Calculations on Gd-doped wurtzite GaN with Gd on 33.3% of cation sites ((0001) thin film, in-plane biaxial strain +3%, one Ga32Gd16N48 quasirandom supercell, homogeneous ferroelectric switching along the path through the planar h-BN-like configuration) with DFT (LDA) (remark: not checked against measurements) yield a transition-state energy for polarization switching, relative to the initial polar state of 237.5 meV per formula unit and a ΔE between final and initial polarization states, E_final − E_initial, with dopants kept on their original sites of -0.4 meV per formula unit.

With TASK on r²SCAN geometries, we obtain for scandium-doped InP (F-43m) with a dopant concentration of 6.1×10²⁰ atoms/cm³ (3.12% of the indium replaced) (ordered doping with neutral centers, lattice parameters constrained to undoped r2SCAN+rVV10 values, excluding spin-orbit coupling) (remark: not checked against measurements) a center of gravity of the scandium d level in the conduction band referenced to the valence band maximum of 2.68 eV, an E_bottom(Sc d level in CB) − E_V of 2.45 eV, an upper edge of the Sc d level in the conduction band relative to the VBM of 3.07 eV, an occupancy of the Sc d level in the conduction band of 0.0 % and a projection of the conduction-band Sc d level onto the Sc atom of 54 %.